According to r²SCAN+rVV10, a surface Ir atom (bonded to 9 Ir, and to O of the adsorbate; 1.2 Å below the adsorbate-free surface's top heavy atom) beside intact adsorbed H2O on (111) surface of iridium with 25% of its fcc hollows occupied by oxygen in a 2×2 superstructure (adsorbate coverage of 0.98 per nm²) has a shortest Ir-Ir bond distance of 2.69 Å, a maximum Ir–Ir bond length of 2.73 Å and a surface–adsorbate Ir–O bond length of 2.23 Å.